tetragonal SrTiO3 in I4/mcm, Al on Ti's site next to a vacancy of O, charge +2, spin 1/2, on the O site with 4 Sr and 2 Ti at a mean 2.49 Å, about C1 symmetry, nucleus: Sr with 12 O at 2.65 to 2.91 Å, 2.79 Å from the atom with the most spin | HSE06 hybrid DFT (remark: some of the distortion may be the host's own) | ⁸⁷Sr quadrupole coupling e²Qq/h -13.4 MHz | EFG asymmetry parameter η 0.72 | net spin within the atom's Voronoi cell -0.005 electrons | PAW-sphere s spin population of the atom -0.003 electrons | d-orbital spin population in the atom's PAW sphere -0.003 electrons
baddeleyite-type hafnium(IV) oxide, Sr–Zr complex (Sr_{Hf}–Zr_{Hf}), charge -1, spin 1/2, about C1 symmetry, nucleus: Sr with 7 O at 2.28 to 2.48 Å, part of the defect, 2.37 Å from the atom with the most spin | DD-PBE0 on HSE06 geometries | ⁸⁷Sr quadrupole coupling e²Qq/h 77.6 MHz | net spin within the atom's Voronoi cell 0.018 electrons
hafnium zirconate in Pc, #7, La–Sr complex (La_{Zr}–Sr_{Hf}), polar orthorhombic phase, Hf and Zr in alternate (001) planes, charge 0, spin 1/2, about C1 symmetry, nucleus: Sr with 8 O at 2.31 to 3.11 Å, part of the defect, 5.73 Å from the atom with the most spin | DD-PBE0 on HSE06 geometries (remark: the defect's images may have set the spin's place) | ⁸⁷Sr quadrupole coupling e²Qq/h -48.6 MHz | net spin within the atom's Voronoi cell 0.000 electrons